DFT results

At the PBEsol level, HfZrO4 (HZO) (Pc, monoclinic) (biaxially strained by -4.5% in the (001) plane, cell otherwise fixed) shows a strain energy of 89.03 meV atom⁻¹ and an average in-plane stress (tensile positive) of -30.98 GPa.
At the PBE+U level, MgZnTi2O6 (R3, rhombohedral) (under biaxial strain of -0.5% in the (0001) plane) (remark: doubtful: it includes the strain energy of another functional's geometry) shows a strain energy of 1.363 meV atom⁻¹.
At the SevenNet-l3i5 (machine-learned potential) level, LuAl3O6 (R3, rhombohedral) (under biaxial strain of +0.75% in the (11-20) plane) shows a strain energy of 1.121 meV atom⁻¹ and an average in-plane stress (tensile positive) of 2.432 GPa.
According to MACE-MPA-0 (machine-learned potential), wurtzite indium nitride (P63mc, hexagonal) (under biaxial strain of -2.25% in the (11-20) plane) has a strain energy of 9.555 meV atom⁻¹ and an average in-plane stress (tensile positive) of -4.164 GPa.
At the EAM (force field) level, W3Mo2 (Fmmm, orthorhombic) (under biaxial strain of -2.4% in the (100) plane) shows a strain energy of 31.29 meV atom⁻¹ and an average in-plane stress (tensile positive) of -13.16 GPa.
At the PBEsol level, O3-NaScO2 (under biaxial strain of +1.5% in the (0001) plane) shows a strain energy of 4.863 meV atom⁻¹ and an average in-plane stress (tensile positive) of 4.651 GPa.
According to MACE-MPA-0 (machine-learned potential), Ga2AlPAs2 (P3m1, trigonal) (uniaxial [0001] strain of -1.2%) has a strain energy of 1.271 meV atom⁻¹ and a stress along the uniaxial loading direction (positive for tension) of -1.503 GPa.
According to PET-OMAD-S (machine-learned potential), AlB2-type magnesium diboride (P6/mmm, hexagonal) (uniaxial [1-100] strain of +4.5%) has a strain energy of 24.58 meV atom⁻¹ and a stress along the uniaxial loading direction (positive for tension) of 17.26 GPa.
According to r2SCAN+rVV10, B3 aluminum antimonide (uniaxial [110] strain of -1.6%) has a strain energy of 2.061 meV atom⁻¹ and a stress along the uniaxial loading direction (positive for tension) of -1.401 GPa.
At the PBE+D3(BJ) level, rutile SnO2 (P42/mnm) (+1% biaxial strain in the (001) plane) shows a strain energy of 2.128 meV atom⁻¹ and an average in-plane stress (tensile positive) of 2.774 GPa.
According to PBE, InGaZnO4 (R3m) (+1.6% biaxial strain in the (0001) plane) has a strain energy of 4.335 meV atom⁻¹ and an average in-plane stress (tensile positive) of 3.619 GPa.
According to PBE+D3(BJ), In3Ga3S2Se4 (Cm, monoclinic) (under biaxial strain of -0.75% in the (001) plane) has a strain energy of 0.677 meV atom⁻¹ and an average in-plane stress (tensile positive) of -0.481 GPa.
At the PBE level, Ga2PSb (P-4m2, tetragonal) (under biaxial strain of -2.4% in the (001) plane) shows a strain energy of 9.885 meV atom⁻¹ and an average in-plane stress (tensile positive) of -2.613 GPa.
According to MACE-MPA-0 (machine-learned potential), ReRu4Ir3 (P3m1, trigonal) (under biaxial strain of -3% in the (11-20) plane) has a strain energy of 59.46 meV atom⁻¹ and an average in-plane stress (tensile positive) of -23.00 GPa.
According to LDA, CuSb4AlTe8 (C2/m, monoclinic) (uniaxial [010] strain of +2%) has a strain energy of 1.635 meV atom⁻¹ and a stress along the uniaxial loading direction (positive for tension) of 0.963 GPa.
According to PET-OMat-S (machine-learned potential), Ti2Co3Al3 (P-4m2, tetragonal) (biaxially strained by +1.5% in the (001) plane, cell otherwise fixed) has a strain energy of 5.512 meV atom⁻¹ and an average in-plane stress (tensile positive) of 4.273 GPa.